formula & space group & case & theory & remark & result \\
\hline
TcRb2Cl2I4 & C2/m & (110) slab, 18.3 Å thick layer & DFT-PBEsol & - & surface energy 0.06 J/m² \\
Mo2WS6 & Cm & 2D sheet, 4-layer & r2SCAN+D3(BJ)+SOC & doubtful & E_vac − E_CBM 4.55 eV \\
CaLa2CSn & P4/mmm & neutral La interstitial, 30-atom cell & DFT-r2SCAN & - & density of states within about 0.4 eV of the Fermi energy 0.407 states/eV per atom \\
CuPdSrGe2 & I-4m2 & - & DFT-PBEsol & - & heat of formation -0.56 eV atom⁻¹ \\
In2Ga4Te5Se & Cm & - & r2SCAN+D3(BJ) & - & V/N 31.3 Å³ per atom \\
YLa2Mg5 & I4/mmm & - & DFT-HSE06 & - & theoretical energy gap 0.00 eV \\
Ti3PbO7 & P21/m & Ta on the Ti site (Ta_{Ti}) (site 3 of 3), 1 out of 12 & DFT-r2SCAN & - & a-axis lattice constant 6.640 angstrom; b lattice parameter 3.825 angstrom; lattice parameter c 10.77 angstrom; mean dopant–neighbour distance over the 6 closest atoms 2.005 angstrom; relative variation of the volume per atom 1.181 % \\
SnAl2HgO6 & R-3 & - & DFT-PBEsol & - & V/N 12.6 Å³ per atom \\
Ti3RuZn2 & - & (101) film, about 9 Å thick ({310} on the underlying cubic axes), with Nb for the outermost Ti & WC & - & net spin moment 0.11 μ_B/atom \\
Ru9Zn7Sb8 & Fm-3m & Sn substituting for Sb (4-fold site), 1 in 8 & mBEEF & - & density of states within about 0.4 eV of the Fermi energy 0.703 states/eV per atom \\
Ni3Co3Mn2 & P4mm & neutral interstitial N atom (N_{i}), 32-atom host supercell, chemical potentials taken from the elemental phases & PET-OMat-S (machine-learned potential) & - & formation energy E_f -0.20 eV \\
Rh2Ge & Pnma & (100) slab, 5.4 Å thick layer & DFT-HSE06 & - & electron work function 4.82 eV \\